Calculated properties

According to MS-B86bl, PbAl7Ir4Ta4 in Fmm2, no. 42 (near pair) has a DOS near E_F (about ±0.4 eV) of 0.352 states/eV per atom. According to r²SCAN+SOC, neutral antisite Pd on the As sublattice (PdAs) in Pd2LaBaAs2 in P-3m1, no. 164 (24-site supercell) has a DOS near E_F (about ±0.4 eV) of 0.386 states/eV per atom. At the HSE06 level, Pt substituting for Au (14-fold site) in CaY2Au3 in P4/mmm (1 in 12) shows a DOS near E_F (about ±0.4 eV) of 0.480 states/eV per atom. According to PBEsol, AlCu5Ni6 in Immm, no. 71 has a DOS near E_F (about ±0.4 eV) of 1.095 states/eV per atom. According to r²SCAN+SOC, a neutral W vacancy (VW) in Cu4Pd5W in P4/mmm, no. 123 (40-site supercell) has a DOS near E_F (about ±0.4 eV) of 0.680 states/eV per atom. According to r²SCAN, a Se atom occupying a S lattice site (SeS) (site 2 of 4) in Y5S7 in C2/m, no. 12 (1/21 substitution) has a DOS near E_F (about ±0.4 eV) of 0.160 states/eV per atom. At the MS-PBEl level, YRu2GeC in Cmcm shows a DOS near E_F (about ±0.4 eV) of 0.592 states/eV per atom. According to PBEsol, CoPdNi3 in Imm2 has a DOS near E_F (about ±0.4 eV) of 1.344 states/eV per atom, a near-E_F spin polarization of -66.58 % and a max. atomic spin moment m_s of 1.802 Bohr magnetons. At the HSE06 level, a neutral Cu vacancy (VCu) in CuRh2Sr3 in R-3c, no. 167 (24-site supercell) shows a DOS near E_F (about ±0.4 eV) of 0.396 states/eV per atom. At the HSE06 level, Al8NbPt6 in Cm, no. 8 (pair arrangement: intermediate) shows a DOS near E_F (about ±0.4 eV) of 0.206 states/eV per atom. According to PBEsol, ZnSrSb2 in P4/nmm, no. 129 (remark: doubtful) has a DOS near E_F (about ±0.4 eV) of 0.183 states/eV per atom. At the PBEsol level, Sc substituting for In in Bi2Te3-type In2Te3 in R-3m (1 in 14) shows a DOS near E_F (about ±0.4 eV) of 0.384 states/eV per atom. According to r²SCAN, Cu5RuTi6 in Cm, no. 8 has a DOS near E_F (about ±0.4 eV) of 0.750 states/eV per atom. According to HSEsol, HgAg2GeS2Te2 in Fmm2, no. 42 has a DOS near E_F (about ±0.4 eV) of 0.042 states/eV per atom. At the N12 level, Sc2VNi9 in P4/mmm shows a DOS near E_F (about ±0.4 eV) of 0.665 states/eV per atom. At the HSE12s level, neutral antisite In on the Pd sublattice (InPd) (14-fold site) in SnIn2Pd4Ca in R-3m, no. 166 (32-site supercell) shows a DOS near E_F (about ±0.4 eV) of 0.289 states/eV per atom. At the HSEsol level, an In atom occupying a Ge lattice site (InGe) in Pt2YGe in Pnma, no. 62 (1/8 substitution) shows a DOS near E_F (about ±0.4 eV) of 0.266 states/eV per atom. According to HSE06, PtCaSi in P2_13, no. 198 has a DOS near E_F (about ±0.4 eV) of 0.219 states/eV per atom. According to PBEsol, AlIn2Te4 in I-42m, no. 121 (remark: doubtful: it relaxed to a cell whose proportions differ from the given one's by over 8%) has a DOS near E_F (about ±0.4 eV) of 0.288 states/eV per atom. At the r²SCAN level, a Nb atom occupying a Ta lattice site (NbTa) (next to 12 Co and 4 Ta) in Co8Ta3Ti in P-4m2, no. 115 (1/6 substitution) shows a DOS near E_F (about ±0.4 eV) of 1.066 states/eV per atom, a near-E_F spin polarization of -0.18 %, a net magnetic moment of the simulation cell (spin only) of 22.77 Bohr magnetons and a max. atomic spin moment m_s of 1.522 Bohr magnetons. At the PBEsol level, Bi2Rh7NiMg10 in I4/mmm, no. 139 (near pair) shows a DOS near E_F (about ±0.4 eV) of 0.524 states/eV per atom and a pair interaction energy E_int (negative values indicate attraction) of 0.039 eV. At the OFR2 level, Ga3In5Te8 in I4/mmm, no. 139 shows a DOS near E_F (about ±0.4 eV) of 0.413 states/eV per atom. According to MS0, Sn4BaSb2 in R-3m, no. 166 (remark: doubtful) has a DOS near E_F (about ±0.4 eV) of 0.534 states/eV per atom. According to PBEsol, a Pt atom occupying a Pd lattice site (PtPd) (next to 4 Au, 4 In and 3 Pd) in SnIn2Au2Pd3 in R3m, no. 160 (16.7% Pt-doped) has a DOS near E_F (about ±0.4 eV) of 0.360 states/eV per atom. According to SCAN+rVV10, LaPdSiGe in Amm2 has a DOS near E_F (about ±0.4 eV) of 0.389 states/eV per atom. At the HSE06 level, W substituting for Ta in Ta2CoAl3 in R-3m (1 in 8) shows a DOS near E_F (about ±0.4 eV) of 0.457 states/eV per atom. According to LDA, In4NP2As in Pmm2, no. 25 has a DOS near E_F (about ±0.4 eV) of 0.049 states/eV per atom. According to r²SCAN+SOC, a Sn atom occupying a Si lattice site (SnSi) in Pd5Y2Si2 in P4/mmm, no. 123 (1/8 substitution) has a DOS near E_F (about ±0.4 eV) of 0.331 states/eV per atom. According to PBEsol, a neutral Rh-on-U antisite (next to 12 Si) in hexagonal RhSi3U2 in P6/mmm, hexagonal (36-atom cell) has a DOS near E_F (about ±0.4 eV) of 1.483 states/eV per atom, a near-E_F spin polarization of 27.35 %, a net magnetic moment of the simulation cell (spin only) of 12.14 Bohr magnetons and a max. atomic spin moment m_s of 1.525 Bohr magnetons. At the HSE06 level, a Ta atom occupying a Zr lattice site (TaZr) in Pt3RuZr2Si4 in P-4m2, no. 115 (1/8 substitution) shows a DOS near E_F (about ±0.4 eV) of 0.224 states/eV per atom. At the TM level, a Si atom occupying an Al lattice site (SiAl) (site 2 of 6) in Al6Cu3Ag in P3m1, no. 156 (1/18 substitution) shows a DOS near E_F (about ±0.4 eV) of 0.293 states/eV per atom. At the HSE06 level, a Br atom occupying a Te lattice site (BrTe) (next to 3 Ag and 3 Sb) in Ag4GeSb3Te8 in R-3m, no. 166 (1/16 substitution) shows a DOS near E_F (about ±0.4 eV) of 0.195 states/eV per atom.